1. Cr2LaSiGeC (P4mm, no. 99): mBEEF (remark: doubtful: it includes the strain energy of another functional's geometry) mixing energy relative to LaCr2Si2C and LaCr2Ge2C in the P4/mmm structure 3.182 meV per atom
2. TaMo3Se8 (Pm): MACE-MPA-0 (machine-learned potential) (remark: doubtful: it includes the strain energy of another functional's geometry) formation energy -0.70 eV per atom
3. Cd3Mg2S3Te2 (Cm, no. 8), Bi at the S position (Bi_S) (site 2 of 3), 1 in 9: WC (remark: doubtful: it includes the strain energy of another functional's geometry) substitutional energy 2.49 eV
4. In4P3As (11-20) surface (P3m1, no. 156), 8.4 Å film: SOGGA (remark: doubtful: it includes the strain energy of another functional's geometry) surface formation energy 0.56 J/m²
5. LaSc2NO2 (P-3m1), (11-20) surface, 4.8 Å film: HSE06 work function Φ 2.48 eV
6. Ba2Zn3Ga4Sn (P-4m2), neutral Ga vacancy (site 1 of 3), 30-atom cell: r²SCAN+SOC electronic DOS in a window of about ±0.4 eV centered on the Fermi energy 0.342 states/eV per atom
7. MoNbAs3 (Cm, no. 8): HSE06 (remark: doubtful: it includes the strain energy of another functional's geometry) mixing energy relative to Mo2As3 and Nb2As3 in the C2/m structure 4.397 meV per atom
8. In2Rh (111) surface (Fm-3m, no. 225), 14.5 Å film: LDA+SOC (remark: doubtful) electronic DOS in a window of about ±0.2 eV centered on the Fermi energy 0.611 states/eV per atom
9. Ru6NbTa2Ti3 (P-3m1, no. 164), neutral Nb-on-Ru antisite defect (Nb_Ru) (next to 1 Nb, 3 Ta and 4 Ti), 36-atom cell, from the pure elements: OFR2 (remark: doubtful: it includes the strain energy of another functional's geometry) E_form -0.12 eV
10. CoRuTaMg (F-43m, no. 216), Rh at the Co position (Rh_Co), 1 in 8: PBEsol electronic DOS in a window of about ±0.4 eV centered on the Fermi energy 0.304 states/eV per atom
11. AuCu (R-3m), Ni substituting for Au, 1 in 16: MACE-MPA-0 (machine-learned potential) substitutional energy 0.08 eV
12. CoPt2Pd (R-3m), (11-20) surface, 5.4 Å film: HSE06 magnetic moment 0.90 Bohr magnetons per atom
13. TiZr2N2 (C2/m, no. 12): r²SCAN atomic volume 13.5 Å³ per atom
14. TaN (P-62m), Ir substituting for Ta (6-fold site), 1 in 18: r²SCAN+rVV10 electronic DOS in a window of about ±0.4 eV centered on the Fermi energy 0.132 states/eV per atom
15. MoCoNi2Si5 (I-4m2): HSE06 electronic DOS in a window of about ±0.4 eV centered on the Fermi energy 0.276 states/eV per atom
16. Sc6Mg2C (Fm-3m, no. 225), N at the C position (N_C), 1 in 4: HSE06 substitutional energy -1.96 eV
17. GaFe2Mn (010) surface (Immm, no. 71), 8.0 Å film: PBEsol electronic DOS in a window of about ±0.2 eV centered on the Fermi energy 0.963 states/eV per atom, spin polarisation near the Fermi level -13.39 %, largest on-site spin moment 3.436 μB
18. PdNi3B2 (Pm, no. 6): MACE-MPA-0 (machine-learned potential) (remark: doubtful: the cell and its end members may not have kept one structure) mixing energy relative to Pd2B and Ni2B in the Pnnm structure 54.96 meV per atom
19. Zr2IBr5 (Amm2, no. 38), S at the I position (S_I), 1 in 4: r²SCAN+D3(BJ) a 6.274 Å, length of lattice vector b 11.69 Å, lattice parameter c 7.005 Å, average distance from the dopant site to its 2 nearest neighbors 2.433 Å, change in average atomic volume -1.870 %
20. cubic CdSe (110) surface (F-43m, no. 216), 6.5 Å film: PBE0@PBE computed bandgap 2.98 eV [observed: bulk CdSe (zincblende, F-43m): band gap = 1.7 eV (300 K)]
21. CoRu5Sc6 (001) surface (Immm, no. 71), 6.7 Å film: MACE-MPA-0 (machine-learned potential) surface formation energy 1.90 J/m²
22. MoCs2O2S2 (001) surface (C2/c, no. 15), 4.4 Å film: SG4 (remark: doubtful: it includes the strain energy of another functional's geometry) surface formation energy 0.10 J/m²
23. CoPSe (100) surface (P21/c, no. 14), 5.5 Å film: HSE06 CBM depth below vacuum 4.54 eV
24. orthorhombic MgGeN2, Ru at the Ge position (Ru_Ge), 1 in 8: r²SCAN substitutional energy 3.49 eV